Computed values

crystal & symmetry & case & functional & remark & average volume per atom [Å³ per atom] \\
\hline
tetragonal Ga$_{2}$FeSe$_{4}$ & P$\bar{4}$2m & - & HSE06 & not the ground state & 24.7 \\
GaAl2NP2 & P3m1 & +0.5% biaxial strain in the (0001) plane & PET-OMAD-S (machine-learned potential) & - & 17.0 \\